Calculated properties

LDA + Kubo-Greenwood on PBEsol geometries run on CoSi2 (Fm-3m), antisite disorder, long-range order parameter 0.74, where 1 is ordered and 0 random, begun with parallel moments, atoms at rest, averaged over directions (remark: not checked against measurements; not fully relaxed) finished: spin-up residual resistivity (spin parallel to the initial moments) = 300 uOhm cm, residual resistivity ρ_↓ of the spin channel antiparallel to the initial magnetic moments = 330 uOhm cm